Simulation summary

Task: estimate the DFT-r2SCAN result for Al1 As1 B2 Ga1 P3 (space group Pm, no. 6).
Answer: atomic volume 16 Å^3/atom

Task: estimate the WC result for Al6 As1 N2 P3 (space group P3m1, no. 156).
Answer: atomic volume 17 Å^3/atom